Crystal & Space group & System & Method & Remark & Result & expt. \\
\hline
Si3Ge2Sn & I-4m2 & - & HISS & - & theoretical widest gap near the Fermi level 0.918 eV; theoretical gap between filled and empty levels 0.918 eV & - \\
GaF3 & R-3c & neutral H interstitial, 32-atom cell & PBEsol & - & theoretical widest gap near the Fermi level 4.615 eV; theoretical gap between filled and empty levels 0.000 eV & undoped GaF3 (R-3c): band gap 9.8 eV \\
ordered Ga0.2Al0.8P0.2As0.8 & P1, no. 1 & Si dopant on an As site (site 4 of 4), sublattice concentration 1/12 & r2SCAN+D3(BJ)-ATM & - & theoretical widest gap near the Fermi level 1.536 eV; theoretical gap between filled and empty levels 0.000 eV & - \\
ordered W0.5Mo0.5Se1.5Te0.5 & Pmm2, no. 25 & - & HSE06+D3(BJ) & - & theoretical widest gap near the Fermi level 1.006 eV; theoretical gap between filled and empty levels 1.006 eV & - \\
Al2MnWO8 & Cmmm, no. 65 & neutral Al antisite on the W site, 48-atom supercell & r2SCAN+rVV10 & - & theoretical widest gap near the Fermi level 0.622 eV; theoretical gap between filled and empty levels 0.000 eV & - \\
La2FeAlO6 & C2/m, no. 12 & Zn dopant on an Al site, sublattice concentration 1/4 & HSE06 & not the ground state & theoretical widest gap near the Fermi level 1.999 eV; theoretical gap between filled and empty levels 0.000 eV; net spin moment of the cell 19 μB; largest spin moment on one atom 4.099 μB & - \\
Sc3In2AlN6 & P2/m, no. 10 & - & HSE06 & - & theoretical widest gap near the Fermi level 2.136 eV; theoretical gap between filled and empty levels 2.136 eV & - \\
Be2Cd2Zn3S7 & Cm, no. 8 & - & RS-DDH & - & theoretical widest gap near the Fermi level 3.511 eV; theoretical gap between filled and empty levels 3.511 eV & - \\
trirutile nickel tantalate & - & Ti dopant on a Ni site, sublattice concentration 1/4 & DD-RSH-CAM & doubtful: the moment doesn't fit the electron count, so bands are partly filled on this k-mesh & theoretical widest gap near the Fermi level 2.319 eV; theoretical gap between filled and empty levels 0.000 eV; net spin moment of the cell 6.5 μB; largest spin moment on one atom 1.826 μB & - \\
kyanite (Al2SiO5) & - & - & GW (G0W0@HSE06) & - & theoretical widest gap near the Fermi level 9.215 eV; theoretical gap between filled and empty levels 9.215 eV & band gap 9.4 eV (kyanite, 300 K, normal-incidence specular reflectance) \\
Mg2Zn6S5Se3 & P3m1 & - & DD-r2SCANH & - & theoretical widest gap near the Fermi level 3.269 eV; theoretical gap between filled and empty levels 3.269 eV & - \\
Sc4C3 & I-43d, no. 220 & Sb dopant on a Sc site, sublattice concentration 1/16 & HSE06 & - & theoretical widest gap near the Fermi level 1.336 eV; theoretical gap between filled and empty levels 1.336 eV & - \\